Calculated properties

crystal & space group & case & observed & theory & remark & result \\
\hline
NaMgBO$_{3}$ & C2/c & lithium dopant on a sodium site, substitution level 1/6 & - & r2SCAN & - & unit-cell edge length a 4.982 angstrom; cell length b 8.788 angstrom; c 5.478 angstrom; ⟨d⟩ from the doped site to its 8 NNs 2.403 angstrom; relative variation of the volume per atom -0.873 % \\
MgZnTe2 & P-4m2 & I substituting for Te, 1 in 16 & - & PBE & - & unit-cell edge length a 4.516 angstrom; c 6.397 angstrom; ⟨d⟩ from the doped site to its 4 NNs 3.017 angstrom; relative variation of the volume per atom 2.059 % \\
Al2NP & R-3m & - & - & PBEsol & - & unit-cell edge length a 3.142 angstrom; c 16.58 angstrom \\
Mn$_{2}$Co$_{2}$N & Cmmm & - & - & PBEsol & - & unit-cell edge length a 5.639 angstrom; cell length b 6.385 angstrom; c 2.752 angstrom \\
rutile (TiO$_{2}$) & - & chlorine dopant on an oxygen site, substitution level 1/16 & - & PBE & - & unit-cell edge length a 4.748 angstrom; c 3.001 angstrom; ⟨d⟩ from the doped site to its 3 NNs 2.405 angstrom; relative variation of the volume per atom 5.407 % \\
TiSnSe$_{4}$ & P3m1 & - & - & PBE+D3(BJ) & - & unit-cell edge length a 3.676 angstrom; c 12.06 angstrom \\
Rh$_{3}$Pb$_{2}$Se$_{2}$ & R-3m & manganese dopant on a lead site (6-fold site), substitution level 1/8 & - & r2SCAN & - & unit-cell edge length a 5.741 angstrom; c 14.57 angstrom; ⟨d⟩ from the doped site to its 6 NNs 2.929 angstrom; relative variation of the volume per atom -1.508 % \\
cubic Mo$_{4}$GaSe$_{8}$ & - & - & a = 10.177 Å (lacunar spinel, powder XRD Rietveld refinement) & PBEsol & - & unit-cell edge length a 10.12 angstrom \\
ordered Hf$_{0.5}$Ti$_{0.5}$Si$_{2}$ & F222 & tantalum dopant on a hafnium site, substitution level 1/6 & - & PBE & - & unit-cell edge length a 4.928 angstrom; cell length b 8.453 angstrom; c 8.743 angstrom; ⟨d⟩ from the doped site to its 10 NNs 2.724 angstrom; relative variation of the volume per atom -0.987 % \\
CaMn$_{2}$PAs & P3m1 & - & - & LDA & - & unit-cell edge length a 3.747 angstrom; c 6.733 angstrom \\
rock salt ZrN & Fm-3m & phosphorus dopant on a nitrogen site, 25% P doping & - & PBE & - & unit-cell edge length a 4.800 angstrom; ⟨d⟩ from the doped site to its 6 NNs 2.400 angstrom; relative variation of the volume per atom 14.06 % \\
galena (PbS) & - & gallium dopant on a lead site, substitution level 1/16 & - & r2SCAN & - & unit-cell edge length a 5.938 angstrom; ⟨d⟩ from the doped site to its 6 NNs 2.817 angstrom; relative variation of the volume per atom -1.846 % \\
Zn$_{3}$S$_{2}$Se & R3 & - & - & PBEsol & - & unit-cell edge length a 6.659 angstrom; c 18.94 angstrom; volumetric mass density 4.647 g cm⁻³; average nearest-neighbor distance ⟨d$_{NN}$⟩ 2.337 angstrom; average distance d$_{avg}$ from Se to the 4 nearest atoms 2.417 angstrom \\
GdYSb$_{2}$ & R-3m & calcium dopant on a gadolinium site, substitution level 1/7 & - & PBE & - & unit-cell edge length a 4.420 angstrom; c 21.64 angstrom; ⟨d⟩ from the doped site to its 6 NNs 3.173 angstrom; relative variation of the volume per atom 0.564 % \\
YBr & P-3m1 & lanthanum dopant on an yttrium site, 5.56% La doping & - & r2SCAN+D3(BJ) & doubtful: the cells may differ in a second way, such as a distortion that only some of them made, so their differences needn't come from the stated change & unit-cell edge length a 3.778 angstrom; ⟨d⟩ from the doped site to its 3 NNs 3.082 angstrom; relative variation of the volume per atom 1.104 % \\
Zr$_{2}$TiPtSi$_{4}$ & Pm & zinc dopant on a silicon site (next to 2 Si, 2 Ti and 3 Zr), 6.25% Zn doping & - & PBE & - & unit-cell edge length a 5.093 angstrom; cell length b 3.775 angstrom; c 6.963 angstrom; ⟨d⟩ from the doped site to its 7 NNs 2.731 angstrom; relative variation of the volume per atom -0.871 % \\
TaS$_{2}$ & - & niobium dopant on a tantalum site in a sheet, +4% in-plane biaxial strain, 1 in 12 substituted & - & PBE & - & unit-cell edge length a 3.475 angstrom; geometric thickness (center to center of the outermost atoms) 3.080 angstrom; ⟨d⟩ from the doped site to its 6 NNs 2.529 angstrom; per-atom area change ΔA/A$_{0}$ 0.000 % \\
Bi$_{6}$Te$_{5}$Se & P3m1 & - & - & PBE+D3(BJ) & - & unit-cell edge length a 4.387 angstrom; c 23.64 angstrom \\
Pt$_{3}$Ni$_{5}$Si$_{8}$ & Pm & palladium dopant on a nickel site (site 2 of 5), 10% Pd doping & - & PBE & - & unit-cell edge length a 5.372 angstrom; cell length b 3.479 angstrom; c 11.68 angstrom; ⟨d⟩ from the doped site to its 10 NNs 2.629 angstrom; relative variation of the volume per atom 1.335 % \\
wurtzite MgTe & P6$_{3}$mc & cadmium dopant on a magnesium site, substitution level 1/18 & - & PBE & - & unit-cell edge length a 4.611 angstrom; c 7.509 angstrom; ⟨d⟩ from the doped site to its 4 NNs 2.866 angstrom; relative variation of the volume per atom 0.297 % \\
rock salt ZrC & - & - & a = 4.703 Å (B1 (NaCl), 298 K) & PBEsol & - & unit-cell edge length a 4.668 angstrom \\
Si$_{2}$CGe & R3m & - & - & PBE & - & unit-cell edge length a 3.558 angstrom; c 17.76 angstrom; volumetric mass density 3.602 g cm⁻³; average nearest-neighbor distance ⟨d$_{NN}$⟩ 2.059 angstrom; shortest interatomic contact 1.910 angstrom \\
FeNi$_{2}$ & I4/mmm & chromium dopant on an iron site, substitution level 1/9 & - & PBE & doubtful & unit-cell edge length a 2.505 angstrom; c 10.66 angstrom; ⟨d⟩ from the doped site to its 12 NNs 2.505 angstrom; relative variation of the volume per atom -0.330 % \\
ordered W$_{0.5}$Mo$_{0.5}$S$_{2}$ & P-6m2 & antimony dopant on a molybdenum site, 25% Sb doping, +2.25% biaxial strain in the (0001) plane & - & PBE+D3(BJ) & - & unit-cell edge length a 3.223 angstrom; c 11.98 angstrom; ⟨d⟩ from the doped site to its 6 NNs 2.527 angstrom; relative variation of the volume per atom -0.431 % \\